Simulation summary

- Ru(0001) (clean surface), surface Ru atom (bonded to 9 Ru, and to Cl of the adsorbate; level with the adsorbate-free surface's top heavy atom; one of 5 alike) beside the adsorbed product of the step SiH2Cl* → SiH2* + Cl* (earlier: SiH2Cl2 dissociates at its bond to Cl), coverage 0.99 per nm²: r2SCAN ΔSCF on r2SCAN+rVV10 geometries (remark: its lab check passed, but had no case like this; two H had left the Si atom beforehand, which the equation doesn't show; the product may have lower forms) binding energy E$_{b}$ of the ruthenium 3d5/2 level with respect to the Fermi energy after calibration to one experimental line 279.72 eV, Ru 3d5/2 CLS relative to the substrate component -0.27 eV, initial-state contribution to the substrate-referenced ruthenium 3d5/2 binding-energy shift -0.22 eV, relaxation contribution to the Ru 3d5/2 chemical shift with respect to the substrate peak -0.05 eV